DFT results

According to MS1, A15 W (-0.5% uniaxial strain along [110]) (remark: doubtful) has a mean density of states in a window of roughly ±0.2 eV centred on E_F of 0.342 states/eV per atom.
At the r2SCAN level, NbMo4PtAl2 (space group Pm) shows a mean density of states in a window of roughly ±0.2 eV centred on E_F of 0.594 states/eV per atom.
According to HSE06, SnAuCu (space group I4/mmm) (+3% biaxial strain in the (001) plane, other dimensions held) has a mean density of states in a window of roughly ±0.2 eV centred on E_F of 0.270 states/eV per atom, a strain energy of 19.74 meV atom⁻¹ and an average in-plane stress (σ_xx + σ_yy)/2 (tensile > 0) of 5.212 GPa.
According to HSE06, TaRh3 (space group P63/mmc) (on the lattice of TaCo3) has a mean density of states in a window of roughly ±0.2 eV centred on E_F of 0.366 states/eV per atom.
At the HSE06 level, UBC (space group Cmcm) (+1.6% biaxial strain in the (001) plane) shows a mean density of states in a window of roughly ±0.2 eV centred on E_F of 0.565 states/eV per atom, a strain energy of 9.605 meV atom⁻¹ and an average in-plane stress (σ_xx + σ_yy)/2 (tensile > 0) of 8.369 GPa.
At the r2SCAN level, Pt5IrWTa (space group Amm2) (on the lattice of TaWIrCo5) shows a mean density of states in a window of roughly ±0.2 eV centred on E_F of 0.549 states/eV per atom, an arithmetic mean of the Voigt and Reuss shear moduli of 252.3 GPa, a polycrystalline Young's modulus (Hill) of 689.1 GPa, a Poisson's ratio (Voigt–Reuss–Hill average) of 0.365, a longitudinal sound velocity v_l (polycrystalline) of 6.716 km/s and a polycrystalline transverse sound velocity of 3.092 km/s.
According to PBEsol, Ni7Zn (space group Fm-3m) has a mean density of states in a window of roughly ±0.2 eV centred on E_F of 1.256 states/eV per atom, a spin polarization ratio near the Fermi energy of -64.03 %, an arithmetic mean of the Voigt and Reuss shear moduli of 96.00 GPa, a polycrystalline Young's modulus (Hill) of 250.7 GPa, a C11 of 288.6 GPa and a C12 of 178.5 GPa.
According to r2SCAN, PtFe2V3 (space group P3m1) (on the lattice of Mn3Fe2Pt) has a mean density of states in a window of roughly ±0.2 eV centred on E_F of 1.210 states/eV per atom.
According to LDA, Ge5MoRh4 (space group P4/mmm) has a mean density of states in a window of roughly ±0.2 eV centred on E_F of 0.648 states/eV per atom.
At the PBEsol level, Ni3Cu7 (space group C2/m) shows a mean density of states in a window of roughly ±0.2 eV centred on E_F of 0.592 states/eV per atom.
At the PBEsol level, NbCrMo4 (space group Cmmm) shows a mean density of states in a window of roughly ±0.2 eV centred on E_F of 0.574 states/eV per atom, an arithmetic mean of the Voigt and Reuss shear moduli of 113.7 GPa, a polycrystalline Young's modulus (Hill) of 297.3 GPa, a Poisson's ratio (Voigt–Reuss–Hill average) of 0.307, a longitudinal sound velocity v_l (polycrystalline) of 6.475 km/s and a polycrystalline transverse sound velocity of 3.413 km/s.
According to LDA, Ti2VS2Se4 (space group P3m1) has a mean density of states in a window of roughly ±0.2 eV centred on E_F of 0.458 states/eV per atom, a spin polarization ratio near the Fermi energy of -33.22 % and a maximum local spin moment of 0.678 μB.
According to LDA, Pd2LaEuAs2 (space group P-3m1) has a mean density of states in a window of roughly ±0.2 eV centred on E_F of 1.621 states/eV per atom, a spin polarization ratio near the Fermi energy of 84.55 % and a maximum local spin moment of 6.581 μB.
At the WC level, Ag6CaGe2 (space group P4/mmm) shows a mean density of states in a window of roughly ±0.2 eV centred on E_F of 0.251 states/eV per atom.
According to PBEsol, NbMoAs3 (space group C2/m) (-2.4% biaxial strain in the (100) plane) has a mean density of states in a window of roughly ±0.2 eV centred on E_F of 0.483 states/eV per atom, a strain energy of 17.52 meV atom⁻¹ and an average in-plane stress (σ_xx + σ_yy)/2 (tensile > 0) of -6.867 GPa.
At the PBEsol level, Cu8V (space group I4/mmm) (remark: not the ground state) shows a mean density of states in a window of roughly ±0.2 eV centred on E_F of 0.757 states/eV per atom, a spin polarization ratio near the Fermi energy of 31.82 %, an arithmetic mean of the Voigt and Reuss shear moduli of 47.58 GPa, a polycrystalline Young's modulus (Hill) of 130.0 GPa, a C11 of 256.0 GPa and a C12 of 78.71 GPa.